{"formula": "Ge2ScY", "sg": "Pmc21", "xc": "GGA-PBEsol", "bulk modulus [GPa]": 92}
{"formula": "Cr2Fe6Mn3Mo", "sg": "Immm", "xc": "r²SCAN", "remark": "doubtful", "bulk modulus [GPa]": 104}
{"formula": "CIrV2", "sg": "P63/mmc", "xc": "GGA-PBEsol", "bulk modulus [GPa]": 298}
{"formula": "FeNiTi4", "sg": "Cmmm", "xc": "EAM (force field)", "bulk modulus [GPa]": 123}
{"formula": "CaPb2SnTe4", "sg": "P2/m", "xc": "GGA-PBEsol", "bulk modulus [GPa]": 44}
{"formula": "Ca2Se3SiTe", "sg": "Amm2", "xc": "GGA-PBEsol", "bulk modulus [GPa]": 39}
{"formula": "Ga6InN3PSb3", "sg": "Cm", "xc": "PET-OMat-S (machine-learned potential)", "bulk modulus [GPa]": 69}
{"formula": "AgAuCr2Pd4", "sg": "I4/mmm", "xc": "r²SCAN", "bulk modulus [GPa]": 149}
{"formula": "AlNb8", "sg": "Fmmm", "xc": "GFN1-xTB (tight binding)", "bulk modulus [GPa]": 111}
{"formula": "Ga2HfZn2", "sg": "Cmcm", "xc": "PET-OMat-S (machine-learned potential)", "bulk modulus [GPa]": 91}
{"formula": "MgNi2Si2", "sg": "I4/mmm", "xc": "GGA-PBEsol", "bulk modulus [GPa]": 131}
{"formula": "CdHg3Se3Te", "sg": "R3m", "xc": "r²SCAN", "bulk modulus [GPa]": 47}
{"formula": "GeRb2Zn", "sg": "Cmcm", "xc": "PET-OMAD-S+D3(BJ) (machine-learned potential)", "bulk modulus [GPa]": 18}
{"formula": "Al2Cu3InSe6", "sg": "C2", "xc": "r2SCAN+D3(BJ)", "bulk modulus [GPa]": 31}
{"formula": "Al3Br12In", "sg": "C2", "xc": "PET-OMat-S+D3(BJ) (machine-learned potential)", "bulk modulus [GPa]": 17}
{"formula": "HfN2Zn", "sg": "I-42d", "xc": "MACE-MPA-0 (machine-learned potential)", "bulk modulus [GPa]": 106}
{"formula": "Ir4ScTi2V2Y", "sg": "C222", "xc": "HSE", "bulk modulus [GPa]": 180}
{"formula": "MoRu4Al3", "sg": "I4/mmm", "xc": "MACE-MPA-0 (machine-learned potential)", "bulk modulus [GPa]": 252}
{"formula": "AlGaLi2SeTe3", "sg": "P1", "xc": "MACE-MPA-0+D3(BJ) (machine-learned potential)", "bulk modulus [GPa]": 36}
{"formula": "Ag2In2S3Te", "sg": "C2", "xc": "SevenNet-0 (machine-learned potential)", "bulk modulus [GPa]": 43}
{"formula": "Ag3Br2Cl2", "sg": "P-1", "xc": "GGA-PBEsol", "bulk modulus [GPa]": 29}
{"formula": "B2Li2SSe3", "sg": "C2", "xc": "GGA-PBEsol", "bulk modulus [GPa]": 61}
{"formula": "Hg3Se2Te", "sg": "Cc", "xc": "Stillinger-Weber (force field)", "bulk modulus [GPa]": 48}
{"formula": "Ag2CuO", "sg": "C2/m", "xc": "MACE-MPA-0 (machine-learned potential)", "bulk modulus [GPa]": 94}
{"formula": "CHf5N4", "sg": "C2/m", "xc": "GGA-PBEsol", "bulk modulus [GPa]": 275}
{"formula": "Ga2SiTe", "sg": "I-42d", "xc": "PET-OMAD-S (machine-learned potential)", "bulk modulus [GPa]": 51}
{"formula": "AlGa3Li2Sc4", "sg": "Amm2", "xc": "GGA-PBEsol", "bulk modulus [GPa]": 65}
{"formula": "Co2Nb2Rh", "sg": "P4/mbm", "xc": "SevenNet-0 (machine-learned potential)", "bulk modulus [GPa]": 213}
{"formula": "MoTa2Zn2", "sg": "P4/mbm", "xc": "PET-OMAD-S (machine-learned potential)", "bulk modulus [GPa]": 199}
{"formula": "Ga3In5Se6Te2", "sg": "Cm", "xc": "rVV10", "bulk modulus [GPa]": 27}
{"formula": "CoNi2Cu5", "sg": "R3m", "xc": "GGA-PBEsol", "bulk modulus [GPa]": 191}
{"formula": "GePdPt", "sg": "I-4m2", "xc": "GGA-PBEsol", "bulk modulus [GPa]": 182}